Computed values

Crystal; Space group; Method; Result
FrFeF3; C2/m; r2SCAN+U; "number of electrons in occupied 3d states per Fe atom 6.1; occupied Fe 3d band centre relative to the VBM -3.55 eV; number of electrons in occupied 2p states per F atom 5.8; occupied F 2p band centre relative to the VBM -4.80 eV"
hexagonal MgZrAl; P-62m, hexagonal; r²SCAN; "color coordinate L* 80; a* coordinate in CIELAB color space -5; colour coordinate b* 6; C* value in CIELAB color space 7"
monoclinic Sr2Fe2As2N; C2/m, monoclinic; r2SCAN shifted to the HSE06 gap; "n(0) 3.48; optical permittivity ε_opt 12.1; RI at 589 nm 3.89; optical birefringence (λ → ∞) 0.420; birefringence at 589 nm 1.210; direct-transition absorption onset at α = 1 × 10⁴ cm⁻¹ 1.32 eV"
orthorhombic ZrFeGe2; Pbam, orthorhombic; r²SCAN; DOS at the Fermi level 0.46 per eV per atom
orthorhombic Nb3Mo2Fe; Cmmm, orthorhombic; r²SCAN; "distance between the nearest niobium and iron atoms 2.74 Å; distance between the nearest niobium and molybdenum atoms 2.75 Å"
tetragonal Sr3RhTiO7; I4mm, tetragonal; r²SCAN; E_f -2.72 eV per atom
C16H14Ag4I5N; Pc; r2SCAN+rVV10 shifted to the HSE06 gap; "computed E_onset − Eg 0.29 eV; direct-transition absorption onset at α = 10 × 10⁴ cm⁻¹ 3.89 eV; absorption coefficient at 589 nm from direct transitions 0.28 per μm; η_max of an ideal 0.5 μm thick solar cell (direct transitions only) 13.9 %"
tetragonal Ag3AuZn4; I4/mmm, tetragonal; r²SCAN; "number of electrons in occupied 4d states per Ag atom 9.9; silver 4d band centre (filled states only, Fermi level at zero) -5.44 eV; number of electrons in occupied 5d states per Au atom 9.8; gold 5d band centre (filled states only, Fermi level at zero) -5.18 eV; number of electrons in occupied 3d states per Zn atom 10; zinc 3d band centre (filled states only, Fermi level at zero) -7.89 eV"
tetragonal Mo5As4; I4/m, tetragonal; r²SCAN; 16 component of the elastic stiffness tensor in Voigt notation 29.8 GPa
orthorhombic Li5ScCl8; Cmmm, orthorhombic; r²SCAN; effective mass of electrons 7.40 mₑ
hexagonal CaRh2Ge; P6_3/mmc, hexagonal; r²SCAN; "distance between the nearest rhodium and germanium atoms 2.45 Å; distance between the nearest calcium and rhodium atoms 3.08 Å; smallest calcium–calcium separation d_min 3.20 Å"
tetragonal LaY2InC; P4/mmm, tetragonal; r²SCAN; "plasma energy ħω_p 0.80 eV; Fermi-surface rms average of vF 1.85 ×10⁵ m/s; product of electrical resistivity ρ and carrier mean free path λ 153 ×10⁻¹⁶ Ω m²; smallest intraband plasma frequency 0.77 eV; max. plasma freq. 0.86 eV; electrical resistivity times electron mean free path (ρ·λ) for transport along the best axis 134 ×10⁻¹⁶ Ω m²"
tetragonal MgGaBi2; P4/mmm, tetragonal; r2SCAN+rVV10; "plasma energy ħω_p 7.76 eV; Fermi-surface rms average of vF 10.5 ×10⁵ m/s; product of electrical resistivity ρ and carrier mean free path λ 9.14 ×10⁻¹⁶ Ω m²; smallest intraband plasma frequency 7.38 eV; max. plasma freq. 8.45 eV; electrical resistivity times electron mean free path (ρ·λ) for transport along the best axis 8.40 ×10⁻¹⁶ Ω m²"
orthorhombic TlSbO4; Cmmm, orthorhombic; r²SCAN; effective mass of electrons 0.17 mₑ
monoclinic La4RuAu3; Pm, monoclinic; r²SCAN; bulk elastic modulus 67 GPa
orthorhombic CaPd3Si2; Imma, orthorhombic; r²SCAN; "ε″ (interband, 0.5 eV) 57; ε″ (interband, 0.75 eV) 38; ε″ (interband, 1 eV) 24; ε″ (interband, 1.25 eV) 24; ε″ (interband, 1.5 eV) 18; ε″ (interband, 2 eV) 10"
C4H9CuNO3; P21/c; r2SCAN+rVV10; 46 component of the elastic stiffness tensor in Voigt notation -1.2 GPa
rhombohedral CuFe5(PO4)6; R3, rhombohedral; r2SCAN+U; "number of electrons in occupied 3d states per Cu atom 8.9; occupied Cu 3d band centre relative to the VBM -4.84 eV; number of electrons in occupied 3d states per Fe atom 5.6; occupied Fe 3d band centre relative to the VBM -5.96 eV; number of electrons in occupied 3p states per P atom 1.0; occupied P 3p band centre relative to the VBM -5.13 eV"
PtGaGe; F-43m; r²SCAN; bulk elastic modulus 133 GPa
tetragonal Pr2WC2; P4_2/mnm, tetragonal; r²SCAN; "number of electrons in occupied 5d states per Pr atom 2.2; praseodymium 5d band centre (filled states only, Fermi level at zero) -2.43 eV; number of electrons in occupied 5d states per W atom 4.6; tungsten 5d band centre (filled states only, Fermi level at zero) -3.28 eV; number of electrons in occupied 2p states per C atom 3.1; carbon 2p band centre (filled states only, Fermi level at zero) -3.40 eV"
orthorhombic Pt2ZnAl3; Pmc2_1, orthorhombic; r²SCAN; "unscreened Drude plasma energy 5.26 eV; minimum unscreened plasma energy over polarizations 4.22 eV; ħω of the lowest plasmon 19.09 eV; percentage of solar radiation absorbed by an opaque slab 45 %; T_lum (film thickness 10 nm) 30 %; hyperbolic bandwidth 0.00 eV"
hexagonal LaFeNi3Cu; P-6m2, hexagonal; r²SCAN; "main component Vzz of the EFG tensor at Ni -2.41 ×10²¹ V/m²; Ni-site field-gradient asymmetry parameter 0.35; magnitude of CQ(Ni) 9.46 MHz; highest ν_NQR(Ni) 4.82 MHz; main component Vzz of the EFG tensor at Cu -4.54 ×10²¹ V/m²; Cu-site field-gradient asymmetry parameter 0.00"
tetragonal LaBi3; I4/mmm, tetragonal; r2SCAN+rVV10; bulk elastic modulus 57 GPa
monoclinic PbAc2CoO6; P2_1/c, monoclinic; r2SCAN+U; energy offset ΔE to the next same-spin valence band 0.03 eV